Simulation summary

Task: estimate the HSE06 hybrid DFT result for a (0001)-oriented surface of heazlewoodite-type nickel subselenide (film thickness 9.5 Å).
Answer: calculated VBM–CBM gap 0.00 eV

Task: estimate the DFT-LDA result for a (1 0 0)-oriented surface of magnesium zinc oxide MgZn5O6 (space group C2/m) (film thickness 19.1 Å).
Answer: calculated minimum direct energy gap 1.051 eV

Task: estimate the r2SCAN+SOC result for the (10-11) surface of Ba4Zn2In (space group R-3m) (9.8 Å film).
Answer: workfunction 2.15 eV

Task: estimate the DFT (PBEsol) result for the Mn-Pd compound MnPd (space group P4/mmm) (remark: not the ground state).
Answer: net magnetic moment μ 2.18 μ_B/atom

Q: What does r2SCAN meta-GGA give for Sc5SiS4 (space group I4/m)?
A: The cell length a is 8.341 Å and the unit cell dimension c is 5.259 Å.

Task: estimate the r2SCAN meta-GGA result for the In_{Sn} defect (next to 3 Mg and 6 Yb) in Yb-Mg-Sn compound YbMgSn (space group P31m) (1 out of 9) (remark: doubtful).
Answer: substitution energy 0.58 eV

Task: estimate the r2SCAN meta-GGA result for the neutral Va_{Ga} defect (4-fold site) in barium zinc gallium silicide Ba2Zn4Ga3Si (space group P-4m2) (periodic cell with 30 atoms).
Answer: average outward movement of the atoms coordinating the defect site 0.077 Å and largest host-atom relaxation distance 0.283 Å

Q: What does DFT (PBEsol) give for Si substituting for Ge (site 3 of 3) in Sr2Pt3AgGe4 (space group C222) (1 in 12)?
A: The substitution energy is -0.24 eV.

Q: What does r2SCAN meta-GGA give for the Ti_{In} defect (11-fold site) in Pd-In compound Pd2In3 (space group P-3m1) (16.7% Ti-doped)?
A: The DOS within ~0.4 eV of E_F is 0.391 states/eV per atom.

Task: estimate the AM05 result for the rubidium sodium ruthenium oxide Rb3NaRu2O8 (space group P-3m1).
Answer: highest spin moment of any atom 1.022 μ_B

Q: What does rMS-RPBEl give for a (1 1 0)-oriented surface of lithium copper silicide LiCu2Si (space group Fm-3m) (film thickness 8.0 Å) (remark: doubtful: it includes the strain energy of another functional's geometry)?
A: The surface energy γ is 1.01 J/m2.

Task: estimate the MVS result for ZrSi2 (zirconium disilicide) (space group C2/c).
Answer: DOS within ~0.4 eV of E_F 0.229 states/eV per atom

Q: What does r2SCAN meta-GGA give for Ru4IrNiAl6 (space group P4mm)?
A: The DOS within ~0.4 eV of E_F is 0.504 states/eV per atom.

Task: estimate the DFT (PBEsol) result for a (1 0 0)-oriented surface of Mn-Zn-Ga compound Mn3Zn2Ga2 (space group C2/m) (film thickness 9.0 Å).
Answer: DOS within ~0.2 eV of E_F 0.801 states/eV per atom, spin polarisation near the Fermi level -25.53 % and highest spin moment of any atom 2.946 μ_B

Task: estimate the PBEsol+DMFT result for the Cl_{F} defect in thallium manganese aluminum fluoride TlMnAlF6 (space group P312) (1 out of 18).
Answer: largest paramagnetic-state d-shell local moment at long times 4.921 μ_B and largest instantaneous d-shell magnetic moment 4.929 μ_B

Q: What does HSE06 hybrid DFT give for the Mg_{Sb} defect (5-fold site) in a sheet of InSb2S4F (1 out of 8)?
A: The calculated largest spacing between adjacent energy levels near the Fermi level is 1.517 eV, the calculated energy gap between occupied and unoccupied states is 0.389 eV, the net spin magnetization integrated over the cell is 1 μ_B and the highest spin moment of any atom is 0.226 μ_B.

Task: estimate the r2SCAN meta-GGA result for a (0 1 0)-oriented surface of CuPS (space group Pnma) (film thickness 8.8 Å).
Answer: surface energy γ 0.53 J/m2

Task: estimate the r2SCAN meta-GGA result for the Al_{B} defect in Ag2BaBSe4 (space group I-42m) (1 out of 4).
Answer: substitution energy -2.01 eV

Task: estimate the HSE06 hybrid DFT result for a (1 1 0)-oriented surface of Zr-Ag-In compound Zr2AgIn (space group P4/mmm) (film thickness 8.8 Å) (remark: doubtful: it includes the strain energy of another functional's geometry).
Answer: surface energy γ 1.51 J/m2

Task: estimate the r2SCAN meta-GGA result for the sodium lithium calcium bromide NaLiCaBr4 (space group Cm).
Answer: Debye temperature (elastic) 163.6 K

Task: estimate the HSE06 hybrid DFT result for the Fe-Co-Pt-Ni compound Fe2Co5PtNi4 (space group P-1).
Answer: calculated VBM–CBM gap 0.00 eV

Experiment gives SiC (P63mc) a band gap of 2.86 eV (8H, indirect, exciton gap).
Q: What does HSE06 hybrid DFT give for 8H-carborundum?
A: The calculated largest spacing between adjacent energy levels near the Fermi level is 2.661 eV and the calculated energy gap between occupied and unoccupied states is 2.661 eV.

Q: What does HSE06 hybrid DFT give for a (100)-oriented slab of Sc5SbSe5 (≈12-Å-thick layer with the outermost Sc substituted by In, indices in the ordered crystal's lattice basis)?
A: The calculated VBM–CBM gap is 0.00 eV.

Q: What does r2SCAN meta-GGA give for the Ta_{Y} defect in Y-Pt-Sn compound YPtSn (space group P31m) (1 out of 9)?
A: The substitution energy is 2.84 eV.

Q: What does DFT (PBEsol) give for C substituting for P in BeGePAs (space group I212121) (1 in 16) (remark: doubtful)?
A: The substitution energy is 2.35 eV.

Task: estimate the MACE-MPA-0 (machine-learned potential) result for the neutral Ta_{Te} defect in TaK3SeTe3 (space group R3m) (32 atoms per supercell, pure elements as reference).
Answer: formation enthalpy 6.69 eV

Task: estimate the r2SCAN meta-GGA result for ordered Hf0.75Zr0.25Se2 (space group P1).
Answer: average bond length from Hf to its 7 closest atoms 2.739 Å

Q: What does DFT (PBEsol) give for a (1 1 0)-oriented surface of Ti-Mn-Rh compound Ti5MnRh4 (space group P4/mmm) (film thickness 6.3 Å)?
A: The DOS within ~0.2 eV of E_F is 1.071 states/eV per atom and the highest spin moment of any atom is 0.941 μ_B.

Q: What does r2SCAN meta-GGA give for the Zn_{Mg} defect in Sc6Mg2CO (space group Fm-3m) (1 out of 6)?
A: The cell length a is 9.055 Å, the average nearest-neighbor distance at the 12-coordinate dopant site is 3.158 Å and the relative variation of the volume per atom is -1.423 %.

Task: estimate the rev-vdW-DF2 result for Al substituting for B in Hf4In2BN (space group P-3m1) (1 in 4).
Answer: DOS within ~0.4 eV of E_F 0.447 states/eV per atom

Q: What does r2SCAN meta-GGA give for the W_{Mo} defect (8-fold site) in Ta-Mo compound TaMo4 (space group I4/mmm) (1 out of 20)?
A: The DOS within ~0.4 eV of E_F is 0.438 states/eV per atom.

Task: estimate the r2SCAN meta-GGA result for the neutral Pt_{Mg} defect in Mg-Ti-Pt-Pd compound MgTiPtPd (space group F-43m) (32 atoms per supercell, pure elements as reference).
Answer: formation enthalpy 0.31 eV